thermal ALD of CuAl on Al/Cu-terminated η2-CuAl(001) (axes b < c < a) from Cu(dmap)2, then Al(C2H5)3, doses: 10 Pa for 2 s then 100 Pa for 10 s, with 5 s purges, dmap: 1-dimethylamino-2-propoxide
functional: a mean-field microkinetic model on RPBE//rev-vdW-DF2 (worse than guessing on published processes)
remark: this model missed its lab check; growth from the precursor alone may be false; the precursor already loosens a ligand as it lands; the model has no sink for the precursor's carbon, so any that stays limits growth; saturation is unsure, as dense layers rebuild the surface; unlimited, CVD-like growth from an endless supply of gas, off the film's composition, with solid C favoured
net Al GPC at 200 °C: 0.00 atoms/nm²
net Cu GPC at 200 °C: 0.51 atoms/nm²
net Al GPC at 300 °C: 20 atoms/nm²
net Cu GPC at 300 °C: 83 atoms/nm²
net Al GPC at 400 °C: 79 atoms/nm²
net Cu GPC at 400 °C: 3600 atoms/nm²

thermal ALD of CuAl2 on Al-terminated θ-CuAl2(001) from Cu(P(CH3)3)(acac), then AlI3, then H2, doses: 10 Pa for 2 s then 100 Pa for 10 s then 100 Pa for 10 s, with 5 s purges, acac: acetylacetonate
functional: a mean-field microkinetic model on optB88-vdW//rev-vdW-DF2 (worse than guessing on published processes)
remark: this model missed its lab check; the precursor already loosens a ligand as it lands; the model has no sink for the precursor's carbon, so any that stays limits growth; saturation is unsure, as dense layers rebuild the surface; no growth of CuAl2, with solid Al2O3 favoured; that may be false, as this functional puts deposition too far uphill; not yet steady
net Al GPC at 300 °C: -0.054 atoms/nm²
net Cu GPC at 300 °C: -0.0055 atoms/nm²

thermal ALD of NiAl on Al-terminated NiAl(100) from Ni(dmap)2, then AlH(CH3)2, doses: 10 Pa for 2 s then 100 Pa for 10 s, with 5 s purges, dmap: 1-dimethylamino-2-propoxide
functional: a mean-field microkinetic model on RPBE//rev-vdW-DF2 (worse than guessing on published processes)
remark: this model missed its lab check; growth from the precursor alone may be false; the precursor already loosens a ligand as it lands; the model has no sink for the precursor's carbon, so any that stays limits growth; saturation is unsure, as dense layers rebuild the surface; unlimited, CVD-like growth from an endless supply of gas, off the film's composition, with solid C favoured; the co-reactant alone keeps depositing its own metal; the precursor alone deposits more if its residues can form a compound
net Al GPC at 300 °C: 6200 atoms/nm²
net Ni GPC at 300 °C: 430 atoms/nm²

Ni₂Al₃ growth by thermal ALD from nickel N,N'-dimethylacetamidinate, Ni(Me-amd)2, and then AlH(CH₃)₂ on aluminum-terminated Ni₂Al₃(101̄1), doses: 10 Pa for 2 s then 100 Pa for 10 s, with 5 s purges, Me-amd: N,N'-dimethylacetamidinate
functional: a mean-field microkinetic model on optB88-vdW//rev-vdW-DF2 (worse than guessing on published processes)
remark: this model missed its lab check; growth from the precursor alone may be false; the precursor already loosens a ligand as it lands; the model has no sink for the precursor's carbon, so any that stays limits growth; saturation is unsure, as dense layers rebuild the surface; the cycles deposit an excess of the co-reactant's metal, off the film's composition, with solid C favoured; the amount may depend on the film's assumed reach; the co-reactant alone keeps depositing its own metal
net Al GPC at 400 °C: 7600 atoms/nm²
net Ni GPC at 400 °C: 6.2 atoms/nm²